Simulation summary

* lanthanum yttrium oxide (LaYO3) in P-3m1, +3.6% biaxial strain in the (0001) plane: MACE-MPA-0 (machine-learned potential) volume 15.5 Å³ per atom